Calculated properties

Formula, Space group, Theory, Remark, Mixing enthalpy with respect to Fm-3m PbS and Fm-3m SrS [meV atom⁻¹]
SrPb3S4, Pm-3m, LDA (VWN), doubtful: it includes the strain energy of another functional's geometry, -12.01